Within rev-vdW-DF2, cyclo[C(CH2CH3)CH2CH2CH2CH2]* on Al-terminated Ni2Al3(10-11) is found to have a shortest bond from adsorbate C to surface Al of 2.08 Å and a longest C-C bond length within the adsorbate of 1.56 Å.